Computed values

Q: What does PET-OMAD-S (machine-learned potential) give for a neutral vacancy on the S sublattice (VS) (3-fold site) in Pt<sub>4</sub>PdS<sub>8</sub> (space group R-3m, #166) (26-atom cell, chemical potentials of the pure elements)?
A: The formation energy is 1.98 eV.

Task: estimate the DFT-r2SCAN result for a neutral Co-on-Mo antisite defect (CoMo) (site 1 of 2) in MoRuRhCo (space group Pm, #6) (32-atom cell, chemical potentials of the pure elements) (remark: doubtful: the cells may be in different spin or electronic states, so their differences needn't come from the stated change).
Answer: formation energy 0.35 eV

Q: What does r2SCAN+SOC give for a neutral Ag-on-Al antisite defect (AgAl) (site 1 of 3) in AgCu<sub>4</sub>Al<sub>3</sub> (space group Pmma, #51) (32-atom cell, chemical potentials of the pure elements) (remark: doubtful: it includes the strain energy of another functional's geometry)?
A: The formation energy is 0.67 eV.

Task: estimate the r2SCAN+SOC result for a neutral vacancy on the Ru sublattice (VRu) in Ru<sub>2</sub>PtAl<sub>3</sub> (space group Cmmm, #65) (24-atom cell, chemical potentials of the pure elements) (remark: doubtful: it includes the strain energy of another functional's geometry).
Answer: formation energy 2.18 eV

Q: What does DFT (LDA) give for a neutral Nb-on-Ru antisite defect (NbRu) in Nb<sub>2</sub>MoRu (space group P4/mmm, #123) (32-atom cell, chemical potentials of the pure elements) (remark: doubtful: it includes the strain energy of another functional's geometry)?
A: The formation energy is 0.16 eV.

Task: estimate the DFT-PBEsol result for a neutral vacancy on the Zr sublattice (VZr) (site 1 of 2) in Hf<sub>2</sub>Zr<sub>3</sub>N<sub>5</sub> (space group I4/mmm, #139) (50-atom cell, chemical potentials of the pure elements).
Answer: formation energy 2.96 eV

Q: What does MACE-MPA-0 (machine-learned potential) give for a neutral W vacancy (next to 3 Se and 3 Te) in W3MoSe5Te3 (space group P1) (24-atom cell, from the pure elements) (remark: doubtful: it includes the strain energy of another functional's geometry)?
A: The formation energy is 2.58 eV.

Q: What does BEEF-vdW give for a neutral vacancy on the W sublattice (VW) (site 6 of 6) in ZrTaW<sub>14</sub> (space group Cmmm, #65) (32-atom cell, chemical potentials of the pure elements) (remark: doubtful: it includes the strain energy of another functional's geometry)?
A: The formation energy is 3.52 eV.

Task: estimate the r2SCAN+D3(BJ) result for a neutral vacancy on the W sublattice (VW) (next to 1 S and 5 Se) in Ta<sub>2</sub>W<sub>2</sub>S<sub>3</sub>Se<sub>5</sub> (space group Pm, #6) (24-atom cell, chemical potentials of the pure elements).
Answer: formation energy 4.82 eV

Task: estimate the DFT-PBEsol result for a neutral Ag vacancy in AuAgBiSe3 (space group P21/m) (24-atom cell, from the pure elements) (remark: doubtful: the cells may differ in a second way, such as a distortion that only some of them made, so their differences needn't come from the stated change).
Answer: formation energy 0.52 eV

Task: estimate the BEEF-vdW result for a neutral Al-on-Au antisite defect (AlAu) (next to 2 Al and 10 Au) in Au<sub>5</sub>Al (space group P-62m, #189) (Au-rich limit, 36-atom supercell) (remark: doubtful: it includes the strain energy of another functional's geometry).
Answer: formation energy -0.57 eV

Task: estimate the DFT (LDA) result for a neutral interstitial H atom (H<sub>i</sub>) in MgZn<sub>6</sub>O<sub>7</sub> (space group Cm, #8) (28-atom cell, chemical potentials of the pure elements) (remark: doubtful: it includes the strain energy of another functional's geometry).
Answer: formation energy 0.93 eV

Q: What does DFT-HSE06 give for a neutral Mn-on-N antisite in Mn6N (space group C2/m) (28-atom cell, Mn-rich) (remark: doubtful: it includes the strain energy of another functional's geometry)?
A: The formation energy is 16.45 eV.

Task: estimate the DFT-r2SCAN result for a neutral Y-on-vanadium antisite defect (Y<sub>V</sub>) in Y<sub>2</sub>VIr<sub>3</sub> (space group R-3m, #166) (24-atom cell, chemical potentials of the pure elements).
Answer: formation energy 1.18 eV

Task: estimate the SCAN+rVV10 result for a neutral Ru-on-Ir antisite defect (RuIr) in Ru<sub>5</sub>Ir (space group P-62m, #189) (Ir-rich limit, 36-atom supercell) (remark: doubtful: it includes the strain energy of another functional's geometry).
Answer: formation energy 0.37 eV

Task: estimate the rVV10 result for a neutral S-on-Sn antisite defect (SSn) (site 2 of 2) in Hf<sub>3</sub>Sn<sub>2</sub>S<sub>3</sub>Se<sub>7</sub> (space group P3m1, #156) (45-atom cell, chemical potentials of the pure elements).
Answer: formation energy 1.73 eV

Task: estimate the DFT-PBEsol result for a neutral Ni-on-Ge antisite in InNiGe (space group F-43m) (24-atom cell, from the pure elements) (remark: doubtful).
Answer: formation energy 1.00 eV

Task: estimate the DFT-HSE06 result for a neutral Mg-on-Cu antisite in MgScCu2Ga2 (space group P-3m1) (36-atom cell, from the pure elements) (remark: doubtful: it includes the strain energy of another functional's geometry).
Answer: formation energy 0.67 eV

Task: estimate the rev-vdW-DF2 result for a neutral vacancy on the Te sublattice (VTe) (site 1 of 2) in Hf<sub>3</sub>SSe<sub>3</sub>Te<sub>2</sub> (space group P3m1, #156) (36-atom cell, chemical potentials of the pure elements) (remark: doubtful: it includes the strain energy of another functional's geometry).
Answer: formation energy 3.27 eV

Task: estimate the DFT-PBEsol result for a neutral vacancy on the C sublattice (VC) in Nb<sub>8</sub>CN<sub>3</sub> (space group P-3m1, #164) (48-atom cell, chemical potentials of the pure elements).
Answer: formation energy 3.01 eV

Q: What does SevenNet-0 (machine-learned potential) give for a neutral Ag vacancy (site 2 of 4) in Ag5In2Sn (space group Pmmm) (32-atom cell, from the pure elements)?
A: The formation energy is -0.13 eV.

Task: estimate the DFT-HSE06 result for a neutral Al vacancy (site 1 of 2) in InGa5Al2Sb8 (space group P1) (32-atom cell, from the pure elements) (remark: doubtful: it includes the strain energy of another functional's geometry).
Answer: formation energy 2.82 eV

Q: What does r2SCAN-L give for a neutral vacancy on the Ru sublattice (VRu) (next to 6 Ru and 8 Ti) in Ti<sub>5</sub>Ru<sub>8</sub>Al<sub>3</sub> (space group P2/m, #10) (32-atom cell, chemical potentials of the pure elements) (remark: doubtful: it includes the strain energy of another functional's geometry)?
A: The formation energy is 2.87 eV.

Q: What does vdW-DF2 give for a neutral Al vacancy (5-fold site) in La2Ag4ZnAl3 (space group C222) (30-atom cell, from the pure elements) (remark: doubtful: it includes the strain energy of another functional's geometry)?
A: The formation energy is 0.04 eV.

Task: estimate the MS1 result for a neutral Ge vacancy (site 2 of 3) in Ge3Si (space group Pmc21) (32-atom cell, Ge-rich) (remark: doubtful: it includes the strain energy of another functional's geometry).
Answer: formation energy 3.17 eV

Task: estimate the PET-MAD-S 1.6 (machine-learned potential) result for a neutral Al vacancy (site 1 of 3) in Ba2MgZn3Al4 (space group P-4m2) (30-atom cell, from the pure elements).
Answer: formation energy 1.23 eV

Q: What does DFT-HSE06 give for a neutral Ge-on-Ga antisite defect (GeGa) in Ca<sub>3</sub>RhGa<sub>3</sub>Ge<sub>2</sub> (space group P-62m, #189) (27-atom cell, chemical potentials of the pure elements) (remark: doubtful: it includes the strain energy of another functional's geometry)?
A: The formation energy is -0.03 eV.

Task: estimate the MACE-MPA-0 (machine-learned potential) result for a neutral Ga vacancy (site 2 of 4) in InGa4AsSb4 (space group Cm) (30-atom cell, from the pure elements).
Answer: formation energy 1.42 eV

Task: estimate the SevenNet-l3i5 (machine-learned potential) result for a neutral vacancy on the I sublattice (VI) (4-fold site) in Na<sub>2</sub>YAgI<sub>6</sub> (space group R3, #146) (30-atom cell, chemical potentials of the pure elements).
Answer: formation energy 2.13 eV

Task: estimate the DFT-PBEsol result for a neutral C interstitial in Ca2Zn3Ga4Sn (space group P-4m2) (30-atom cell, from the pure elements).
Answer: formation energy 2.62 eV

Q: What does r2SCAN+rVV10 give for a neutral Ni-on-Pt antisite defect (NiPt) (5-fold site) in Ca<sub>2</sub>Pt<sub>3</sub>NiGe<sub>4</sub> (space group P-4m2, #115) (30-atom cell, chemical potentials of the pure elements)?
A: The formation energy is 0.67 eV.

Task: estimate the DFT-r2SCAN result for a neutral interstitial Li atom (Li<sub>i</sub>) in CsLaIn<sub>2</sub>Br<sub>6</sub> (space group R3, #146) (40-atom cell, chemical potentials of the pure elements).
Answer: formation energy 0.17 eV